Calculated properties

formula  symmetry  method  result
Na2Ga2SiS6  Fdd2  r2SCAN+rVV10  energy of formation -1.02 eV per atom
FeCaLiF6  P4_2nm, tetragonal  DFT-r2SCAN  volume 12.5 Å³ per atom